{"formula": "La5V2O12", "sg": "C2", "case": "at 300 kelvin", "xc": "r2SCAN+U", "a-axis lattice thermal conductivity of a single 100 nm grain [W/m-K]": 2.1, "intragrain lattice thermal conductivity along b for a grain size of 100 nm [W/m-K]": 1.9, "lattice contribution to the thermal conductivity along c within one grain of size 100 nm [W/m-K]": 1.6}
{"formula": "ZnMnGa4S8", "sg": "C2", "case": "at 600 K", "xc": "r2SCAN meta-GGA", "a-axis lattice thermal conductivity of a single 100 nm grain [W/m-K]": 2.6, "intragrain lattice thermal conductivity along b for a grain size of 100 nm [W/m-K]": 3.7, "lattice contribution to the thermal conductivity along c within one grain of size 100 nm [W/m-K]": 2.4}
{"formula": "orthorhombic perovskite SrNbO3", "case": "at 600 kelvin", "xc": "r2SCAN meta-GGA", "remark": "metallic, and in good metals electrons carry most of the heat; by r2SCAN, their part is 67 W/(m K) at 300 K; the lattice part leaves out scattering by electrons, so may be too high", "a-axis lattice thermal conductivity of a single 100 nm grain [W/m-K]": 2.4, "intragrain lattice thermal conductivity along b for a grain size of 100 nm [W/m-K]": 2.4, "lattice contribution to the thermal conductivity along c within one grain of size 100 nm [W/m-K]": 2.4}
{"formula": "Ca2P2S6", "sg": "P21/c", "case": "at 600 K", "xc": "r2SCAN meta-GGA", "a-axis lattice thermal conductivity of a single 100 nm grain [W/m-K]": 0.74, "intragrain lattice thermal conductivity along b for a grain size of 100 nm [W/m-K]": 0.74, "lattice contribution to the thermal conductivity along c within one grain of size 100 nm [W/m-K]": 0.70}
{"formula": "MgMn2O4", "sg": "Imma", "case": "at 300 kelvin", "xc": "r2SCAN+U", "a-axis lattice thermal conductivity of a single 100 nm grain [W/m-K]": 12, "intragrain lattice thermal conductivity along b for a grain size of 100 nm [W/m-K]": 9.5, "lattice contribution to the thermal conductivity along c within one grain of size 100 nm [W/m-K]": 9.1}
{"formula": "InSiTe", "sg": "R-3m", "case": "at 300 K", "xc": "r2SCAN+rVV10", "a-axis lattice thermal conductivity of a single 100 nm grain [W/m-K]": 11, "intragrain lattice thermal conductivity along b for a grain size of 100 nm [W/m-K]": 11, "lattice contribution to the thermal conductivity along c within one grain of size 100 nm [W/m-K]": 1.1}
{"formula": "PdSe2", "sg": "P21/c", "case": "at 600 K", "xc": "r2SCAN+rVV10", "a-axis lattice thermal conductivity of a single 100 nm grain [W/m-K]": 1.3, "intragrain lattice thermal conductivity along b for a grain size of 100 nm [W/m-K]": 4.0, "lattice contribution to the thermal conductivity along c within one grain of size 100 nm [W/m-K]": 6.0}
{"formula": "Ac2GeCl2", "sg": "P-3m1", "case": "at 600 kelvin", "xc": "r2SCAN+rVV10", "a-axis lattice thermal conductivity of a single 100 nm grain [W/m-K]": 1.1, "intragrain lattice thermal conductivity along b for a grain size of 100 nm [W/m-K]": 1.1, "lattice contribution to the thermal conductivity along c within one grain of size 100 nm [W/m-K]": 0.72}